formula & space group & method & avg. distance from Ti to its 6 NNs [Å] \\
\hline
Ge1 O8 Sn2 Ti1 & P$\bar{1}$, no. 2 & PBEsol & 1.967 \\
TaTi2C3 & Immm & PBEsol & 2.170 \\
HfTiZr2Nb2N6 & Amm2 & PBEsol & 2.204 \\
hafnium titanate (HfTiO$_{4}$) & P2/c, no. 13 & PBE & 1.987 \\